Calculated properties

Compound & Case & Theory & Remark & ⁶⁷Zn quadrupole coupling C_Q (eQV_zz/h) [MHz] \\
\hline
glassy InGaZnO₄ & Zn atom (bonded to 4 O; 3.24 Å from the defect) at an O vacancy holding one H (charge -1; as H on metal; the missing O was bonded to 3 In and 1 Ga; nearest metals Ga at 1.5 Å, Zn at 1.9 Å, Ga at 2.2 Å, Zn at 3.2 Å and Ga at 3.3 Å) & HSE06 on r²SCAN geometries & such values missed their lab check; a learned potential made the glass; metals trap two of the electrons, and in HSE06 such forms are almost never as stable as charge +1 & 31.1 \\